- SiMe2(NMe2)2 adsorbed on amorphous SiO2 with 4.1 Si-CH3 per nm², undissociated, 0.69 molecules/nm²: r²SCAN+rVV10 (remark: one small patch, and a learned potential made the glass) deformation energy of the surface 0.01 eV, deformation energy of the adsorbate 0.04 eV, interaction energy of the deformed adsorbate and surface -0.68 eV, nonlocal dispersion term of the adsorption energy -0.48 eV
- SiH3(NMe2) adsorbed on bare Cu2O(111), coverage 0.81 per nm², intact: r²SCAN+rVV10 (remark: at best metastable, as a reacted form is lower in r2SCAN+rVV10) deformation energy of the surface 0.56 eV, deformation energy of the adsorbate 0.21 eV, interaction energy of the deformed adsorbate and surface -2.44 eV, nonlocal dispersion term of the adsorption energy -0.43 eV
- cyclohexene adsorbed on hydroxylated α-Al2O3(0001), with 15.3 bridging OH per nm², undissociated, 0.73 molecules/nm²: r²SCAN+rVV10 deformation energy of the surface 0.04 eV, deformation energy of the adsorbate 0.01 eV, interaction energy of the deformed adsorbate and surface -0.63 eV, nonlocal dispersion term of the adsorption energy -0.34 eV
- SF4 on an otherwise clean Mo(110) surface, undissociated, 0.89 molecules/nm²: r²SCAN+rVV10 (remark: at best metastable, as a reacted form is lower in r2SCAN+rVV10) deformation energy of the surface 0.04 eV, deformation energy of the adsorbate 0.12 eV, interaction energy of the deformed adsorbate and surface -0.56 eV, nonlocal dispersion term of the adsorption energy -0.25 eV, zero-point energy change on adsorption 0.00 eV, highest harmonic wavenumber of the adsorbate 822 cm-1
- C2H4 on a (2×2)-O overlayer at fcc hollows on Ir(111), θ_O = 1/4 ML, undissociated, 0.98 molecules/nm²: r²SCAN+rVV10 deformation energy of the surface 0.48 eV, deformation energy of the adsorbate 0.43 eV, interaction energy of the deformed adsorbate and surface -2.33 eV, nonlocal dispersion term of the adsorption energy -0.33 eV, zero-point energy change on adsorption 0.10 eV, highest harmonic wavenumber of the adsorbate 3221 cm-1
- trimethyl(pyrrolidino)silane adsorbed on hydroxylated monoclinic HfO2(-111), with 2.3 terminal OH and 2.3 bridging OH per nm², undissociated, 0.76 molecules/nm²: r²SCAN+rVV10 deformation energy of the surface 0.35 eV, deformation energy of the adsorbate 0.45 eV, interaction energy of the deformed adsorbate and surface -2.17 eV, nonlocal dispersion term of the adsorption energy -0.74 eV
- tricarbonyl(2,3-dimethylbutadiene)ruthenium adsorbed on bare monoclinic WO3(001), undissociated, 0.92 molecules/nm²: r²SCAN+rVV10 deformation energy of the surface 0.11 eV, deformation energy of the adsorbate 0.05 eV, interaction energy of the deformed adsorbate and surface -1.22 eV, nonlocal dispersion term of the adsorption energy -0.58 eV
- N2O on Si(100)-(2×1) with each dimer atom capped by a single F, undissociated, 0.85 molecules/nm²: r²SCAN+rVV10 (remark: at best metastable, as a reacted form is lower in r2SCAN+rVV10) deformation energy of the surface 0.01 eV, deformation energy of the adsorbate 0.00 eV, interaction energy of the deformed adsorbate and surface -0.40 eV, nonlocal dispersion term of the adsorption energy -0.16 eV, zero-point energy change on adsorption 0.02 eV, highest harmonic wavenumber of the adsorbate 2357 cm-1